First-principles data

formula & symmetry & case & functional & remark & result \\
\hline
CuAl2 & I4/mcm & randomly placed interstitial F atoms, 2.9 per 100 lattice sites & r2SCAN on PBEsol geometries & - & N(E$_F$) 0.31 states/(eV atom) \\
orthorhombic TiSi$_2$ & Cmcm, #63 & randomly distributed O interstitials, 6.1 per 100 lattice sites, begun on the site that a later DFT search found & DFT (PBEsol) & - & N(E$_F$) 0.33 states/(eV atom) \\
cubic W & Im-3m, #229 & randomly distributed In_W substitutional defects, 3.0 for every 100 atomic sites of the perfect crystal & r2SCAN on PBEsol geometries & - & N(E$_F$) 0.39 states/(eV atom) \\
cubic TiN & Fm-3m, #225 & freestanding nanowire (growth direction [100], diameter 1.6 nm), 90-atom Ti$_{45}$N$_{45}$ repeat unit & DFT (r2SCAN) & - & N(E$_F$) 0.479 states/(eV atom) \\
tetragonal TaAs & I4$_1$md, #109 & freestanding nanowire (growth direction [110], diameter 1.62 nm), 58-atom Ta$_{29}$As$_{29}$ repeat unit & RPBE on rescaled r2SCAN geometries & partly reconstructed from the ideal cut; a lower structure may have been missed & N(E$_F$) 0.467 states/(eV atom) \\
orthorhombic TiSi & Pnma, #62 & Si lattice sites left vacant at random, 6.2 per 100 lattice sites, i.e. 12% of the Si sublattice, ferromagnetic initialization & LDA on PBEsol geometries & relaxed without spin & N(E$_F$) 0.73 states/(eV atom) \\
orthorhombic RhSi & Pnma, #62 & freestanding nanowire (growth direction [100], diameter 0.94 nm), 28-atom Rh$_{14}$Si$_{14}$ repeat unit & RPBE on rescaled r2SCAN geometries & partly reconstructed from the ideal cut & N(E$_F$) 0.461 states/(eV atom) \\
Rh & Fm-3m & randomly placed Ag atoms on Rh sites, 5.8 per 100 lattice sites & LDA on PBEsol geometries & - & N(E$_F$) 1.3 states/(eV atom) \\
Cu2Al3 & P-3m1 & free-standing 1.22 nm diameter [0001] nanowire, 40 atoms per repeat, as Al24Cu16 & DFT (r2SCAN) & - & N(E$_F$) 0.487 states/(eV atom) \\
cubic NiAl & Pm-3m, #221 & randomly distributed Sn_Al substitutional defects, defect-to-lattice-site ratio 6.1:100, corresponding to 12% of the aluminum positions & LDA on PBEsol geometries & - & N(E$_F$) 0.38 states/(eV atom) \\
OsAl & Pm-3m & free-standing 0.57 nm diameter [111] nanowire, 10 atoms per repeat, as Al5Os5 & PBEsol on rescaled r2SCAN geometries & partly reconstructed from the ideal cut; functionals differ widely on its moments & N(E$_F$) 0.877 states/(eV atom) \\
cubic Ir & Fm-3m, #225 & freestanding nanowire (growth direction [110], diameter 2.15 nm), periodic cell containing 69 atoms & PBEsol on rescaled r2SCAN geometries & - & N(E$_F$) 1.20 states/(eV atom) \\
structurally amorphous Ru$_{36}$Si$_{24}$N$_{40}$ & - & generated by melt quenching & DFT (PBEsol) & some light atoms bonded to each other; its elements have begun to separate, so it may depend on the cell's size; not fully relaxed; a learned potential made the glass & DOS at the Fermi level 0.44 states/(eV atom) \\
Ru & P63/mmc & randomly placed Mn atoms on Ru sites, 3.1 per 100 lattice sites, begun with parallel moments & r2SCAN on PBEsol geometries & this functional tends to overestimate metals' moments & N(E$_F$) 0.81 states/(eV atom) \\
ZrN & Fm-3m & free-standing 0.45 nm diameter [100] nanowire, 6 atoms per repeat, as Zr3N3 & DFT (r2SCAN) & magnetic here, unlike the bulk, perhaps spuriously; another spin state competes & N(E$_F$) 0.577 states/(eV atom) \\
RuSi & Pm-3m & randomly placed F atoms on Ru sites, 6.1 per 100 lattice sites, or 12% of the Ru sites & r2SCAN on PBEsol geometries & many defects may have changed form on relaxing & N(E$_F$) 0.22 states/(eV atom) \\